* molybdenum (Im-3m, #229), random substitution of molybdenum by hafnium, N_defects/N_sites = 12.0/100, static ions, directional average: LDA + Kubo-Greenwood on PBEsol geometries residual resistivity ρ0 11.0 μΩ·cm, specific residual resistivity of the defects ρ0/c 0.92 μΩ cm per % of sites
* nickel monoaluminide (Pm-3m, #221), randomly distributed substitutional V on Al sites, Mott two-current model, 2.8 in every 100 lattice sites, equivalent to 6% of Al sites, spins initialized ferromagnetically, lattice vibrations neglected, direction-averaged: LDA + Kubo-Greenwood on PBEsol geometries (remark: spin mixing could raise it) residual resistivity ρ0 39.3 μΩ·cm, specific residual resistivity of the defects ρ0/c 14 μΩ cm per % of sites
* scandium trialuminide (Pm-3m, #221), random substitution of scandium by niobium, concentration 12% on the scandium sublattice, 2.9 per 100 sites overall, frozen ions, orientationally averaged: LDA + Kubo-Greenwood on PBEsol geometries (remark: the extrapolation to zero broadening is over 20% unsure) residual resistivity ρ0 14.9 μΩ·cm, specific residual resistivity of the defects ρ0/c 5.2 μΩ cm per % of sites
* rhodium (Fm-3m, #225), random substitution of rhodium by tin, N_defects/N_sites = 12.0/100, static ions, directional average: PBEsol + Kubo-Greenwood residual resistivity ρ0 44.3 μΩ·cm, specific residual resistivity of the defects ρ0/c 3.7 μΩ cm per % of sites
* Ru₅₀Ta₅₀ (amorphous), melt-quenched, static structure: PBEsol + Kubo-Greenwood (remark: the same calculation in r2SCAN missed its lab check on glasses; a learned potential made the glass) residual resistivity 142 μΩ·cm
* ruthenium (P6₃/mmc, #194), random substitution of ruthenium by niobium, N_defects/N_sites = 3.1/100, static ions, directional average: LDA + Kubo-Greenwood on PBEsol geometries residual resistivity ρ0 7.5 μΩ·cm, specific residual resistivity of the defects ρ0/c 2.4 μΩ cm per % of sites
* CuAl2 (I4/mcm), randomly placed Cl atoms on Al sites, 6.2 per 100 lattice sites, or 9% of the Al sites, atoms at rest, averaged over directions: r²SCAN + Kubo-Greenwood on PBEsol geometries (remark: the lattice partly rebuilt itself on relaxing) residual resistivity ρ0 67.1 μΩ·cm, specific residual resistivity of the defects ρ0/c 11 μΩ cm per % of sites
* titanium disilicide (Fddd, #70), random substitution of titanium by palladium, concentration 36% on the titanium sublattice, 11.9 per 100 sites overall, frozen ions, orientationally averaged: PBEsol + Kubo-Greenwood residual resistivity ρ0 204 μΩ·cm, specific residual resistivity of the defects ρ0/c 17 μΩ cm per % of sites
* aluminum (Fm-3m, #225), random substitution of aluminum by niobium, N_defects/N_sites = 12.0/100, static ions, directional average: LDA + Kubo-Greenwood on PBEsol geometries residual resistivity ρ0 79.7 μΩ·cm, specific residual resistivity of the defects ρ0/c 6.6 μΩ cm per % of sites
* nickel disilicide (Fm-3m, #225), random substitution of silicon by chlorine, concentration 18% on the silicon sublattice, 12.1 per 100 sites overall, frozen ions, orientationally averaged: r²SCAN + Kubo-Greenwood on PBEsol geometries (remark: the lattice partly rebuilt itself on relaxing; a cell changed shape, which a film might not allow) residual resistivity ρ0 234 μΩ·cm, specific residual resistivity of the defects ρ0/c 19 μΩ cm per % of sites
* tungsten (Im-3m, #229), random substitution of tungsten by titanium, N_defects/N_sites = 12.0/100, static ions, directional average: PBEsol + Kubo-Greenwood (remark: the extrapolation to zero broadening is over 20% unsure; spin-orbit coupling, which is left out, would probably raise it) residual resistivity ρ0 12.5 μΩ·cm, specific residual resistivity of the defects ρ0/c 1.0 μΩ cm per % of sites
* zirconium nitride (Fm-3m, #225), random substitution of zirconium by tantalum, concentration 6% on the zirconium sublattice, 2.9 per 100 sites overall, frozen ions, orientationally averaged: LDA + Kubo-Greenwood on PBEsol geometries (remark: spin-orbit coupling, which is left out, could raise it) residual resistivity ρ0 2.5 μΩ·cm, specific residual resistivity of the defects ρ0/c 0.87 μΩ cm per % of sites
* iridium (Fm-3m, #225), random substitution of iridium by zinc, N_defects/N_sites = 2.9/100, static ions, directional average: r²SCAN + Kubo-Greenwood on PBEsol geometries residual resistivity ρ0 11.2 μΩ·cm, specific residual resistivity of the defects ρ0/c 3.9 μΩ cm per % of sites
* Ta (Im-3m), randomly placed Rh atoms on Ta sites, 3.0 per 100 lattice sites, atoms at rest, averaged over directions: PBEsol + Kubo-Greenwood residual resistivity ρ0 7.2 μΩ·cm, specific residual resistivity of the defects ρ0/c 2.4 μΩ cm per % of sites
* Al₂Ti (Cmmm, #65), random substitution of aluminum by titanium, Mott two-current model, 6.2 in every 100 lattice sites, equivalent to 9% of Al sites, spins initialized ferromagnetically, lattice vibrations neglected, direction-averaged: PBEsol + Kubo-Greenwood (remark: spin mixing could raise it; relaxed without spin) residual resistivity ρ0 132 μΩ·cm, specific residual resistivity of the defects ρ0/c 21 μΩ cm per % of sites
* trinickel aluminide (Pm-3m, #221), randomly distributed Ni vacancies, Mott two-current model, 12.0 in every 100 lattice sites, equivalent to 16% of Ni sites, spins initialized ferromagnetically, lattice vibrations neglected, direction-averaged: r²SCAN + Kubo-Greenwood on PBEsol geometries (remark: over 15% unsure, as the sampled cells differ; spin mixing could raise it; spin-orbit coupling, which is left out, would probably raise it; any ferromagnetism of this host is weak, and may not be real; a cell changed shape, which a film might not allow; this functional tends to overestimate metals' moments) residual resistivity ρ0 66.3 μΩ·cm, specific residual resistivity of the defects ρ0/c 5.5 μΩ cm per % of sites
* zirconium disilicide (Cmcm, #63), random substitution of silicon by zirconium, concentration 18% on the silicon sublattice, 11.8 per 100 sites overall, frozen ions, orientationally averaged: r²SCAN + Kubo-Greenwood on PBEsol geometries (remark: the lattice partly rebuilt itself on relaxing; a cell changed shape, which a film might not allow) residual resistivity ρ0 204 μΩ·cm, specific residual resistivity of the defects ρ0/c 17 μΩ cm per % of sites
* CoSi2 (Fm-3m), randomly placed Sn atoms on Si sites, 5.8 per 100 lattice sites, or 9% of the Si sites, atoms at rest, averaged over directions: PBEsol + Kubo-Greenwood (remark: the extrapolation to zero broadening is over 20% unsure) residual resistivity ρ0 8.4 μΩ·cm, specific residual resistivity of the defects ρ0/c 1.4 μΩ cm per % of sites
* nickel monosilicide (Pnma, #62), random substitution of silicon by fluorine, concentration 12% on the silicon sublattice, 6.2 per 100 sites overall, frozen ions, orientationally averaged: r²SCAN + Kubo-Greenwood on PBEsol geometries (remark: many defects may have changed form on relaxing; a cell changed shape, which a film might not allow) residual resistivity ρ0 153 μΩ·cm, specific residual resistivity of the defects ρ0/c 24 μΩ cm per % of sites
* RuAl (Pm-3m), randomly placed Al vacancies, 2.8 per 100 lattice sites, or 6% of the Al sites, begun with parallel moments, atoms at rest, averaged over directions, two spin channels in parallel: PBEsol + Kubo-Greenwood (remark: spin mixing could raise it; relaxed without spin) residual resistivity ρ0 16.9 μΩ·cm, specific residual resistivity of the defects ρ0/c 6.0 μΩ cm per % of sites
* copper (Fm-3m, #225), random substitution of copper by sulfur, N_defects/N_sites = 2.9/100, static ions, directional average: PBEsol + Kubo-Greenwood residual resistivity ρ0 21.9 μΩ·cm, specific residual resistivity of the defects ρ0/c 7.6 μΩ cm per % of sites
* AlY (Cmcm, #63), random substitution of yttrium by aluminum, concentration 12% on the yttrium sublattice, 6.2 per 100 sites overall, frozen ions, orientationally averaged: r²SCAN + Kubo-Greenwood on PBEsol geometries (remark: even the perfect host changes shape in PBEsol, so it may not keep this structure; the lattice partly rebuilt itself on relaxing; a cell changed shape, which a film might not allow) residual resistivity ρ0 145 μΩ·cm, specific residual resistivity of the defects ρ0/c 23 μΩ cm per % of sites
* Ti₇₂Al₁₈N₁₀ (amorphous), melt-quenched, static structure: r²SCAN + Kubo-Greenwood on PBEsol geometries (remark: this method missed its lab check on glasses; one sample is partly crystalline; a learned potential made the glass) residual resistivity 201 μΩ·cm
* Ni2Al3 (P-3m1), randomly placed interstitial O atoms, 6.0 per 100 lattice sites, begun near sites of Ni, with those atoms pushed between the sites instead, atoms at rest, averaged over directions: LDA + Kubo-Greenwood on PBEsol geometries (remark: not checked against measurements; not fully relaxed) residual resistivity ρ0 104 μΩ·cm, specific residual resistivity of the defects ρ0/c 17 μΩ cm per % of sites